Calculated properties

According to PBEsol on r2SCAN geometries, Cd migration by the vacancy mechanism in Al (space group Fm-3m) (on Al's site, paired with a vacancy of Al) (remark: the same calculation in r2SCAN missed its lab check on differences between solutes) has a Q with thermal equilibrium vacancies of 1.22 eV and an activation energy of diffusion at a fixed vacancy concentration of 0.52 eV.

At the DFT-r2SCAN level, vacancy-mediated migration of Sc in C2SiTi3 (space group No. 194) (Si-site substitutional–vacancy pair, vacancy also on the Si site) (remark: this method missed its lab check; diffusion in real samples may be far faster) shows an activation energy of diffusion with equilibrium vacancies, referenced to bulk Si of 3.14 eV.

According to RPBE on r2SCAN geometries, vacancy-mediated migration of Ti in RuSi (space group No. 221) (at a Ru lattice site with a paired Ru vacancy, rich limits bounded by the pure elements or by spontaneously forming vacancies, no competing compounds included) (remark: the same calculation in r2SCAN missed its lab check; an upper bound; sensitive to the numerical settings; diffusion in real samples may be far faster) has an activation energy of diffusion with equilibrium vacancies, Ru-rich of 4.32 eV and an activation energy of diffusion with equilibrium vacancies, Si-rich of 3.85 eV.

At the RPBE on r2SCAN geometries level, vacancy-mediated migration of Bi in CMo (space group No. 187) (at a C lattice site with a paired C vacancy, rich limits bounded by the pure elements or by spontaneously forming vacancies, no competing compounds included) (remark: the same calculation in r2SCAN missed its lab check; diffusion in real samples may be far faster) shows an activation energy of diffusion with equilibrium vacancies, Mo-rich of 4.58 eV and an activation energy of diffusion with equilibrium vacancies, C-rich of 4.95 eV.

According to PBEsol on r2SCAN geometries, vacancy-mediated migration of Hf in Al3Ni2 (space group No. 164) (at an Al lattice site with a paired Al vacancy, rich limits bounded by the pure elements or by spontaneously forming vacancies, no competing compounds included) (remark: the same calculation in r2SCAN missed its lab check; an upper bound; diffusion in real samples may be far faster) has an activation energy of diffusion with equilibrium vacancies, Ni-rich of 2.53 eV and an activation energy of diffusion with equilibrium vacancies, Al-rich of 3.57 eV.

At the DFT-r2SCAN level, vacancy-mediated migration of Mo in AlRu (space group No. 221) (initial Mo substitution on the Ru sublattice with an Ru vacancy, most stable pair places Mo on an Al site, chemical-potential bounds set by the pure elements or zero vacancy formation energy, no other compounds considered) (remark: this method missed its lab check; an upper bound; diffusion in real samples may be far faster) shows an activation energy of diffusion with equilibrium vacancies, Ru-rich of 3.85 eV and an activation energy of diffusion with equilibrium vacancies, Al-rich of 2.43 eV.

At the RPBE on r2SCAN geometries level, vacancy-mediated migration of Rh in CTa (space group No. 225) (at a Ta lattice site with a paired Ta vacancy, rich limits bounded by the pure elements or by spontaneously forming vacancies, no competing compounds included) (remark: the same calculation in r2SCAN missed its lab check; diffusion in real samples may be far faster) shows an activation energy of diffusion with equilibrium vacancies, Ta-rich of 6.59 eV and an activation energy of diffusion with equilibrium vacancies, C-rich of 6.17 eV.

According to PBEsol on r2SCAN geometries, Ir migration by the vacancy mechanism in ZrSi2 (space group Cmcm) (on Si's site, paired with a vacancy of Si, axes c < a < b, rich limits set by the pure elements or spontaneous vacancies, ignoring other compounds) (remark: the same calculation in r2SCAN missed its lab check; diffusion in real samples may be far faster) has an activation energy of diffusion with equilibrium vacancies, Zr-rich of 1.88 eV and an activation energy of diffusion with equilibrium vacancies, Si-rich of 3.02 eV.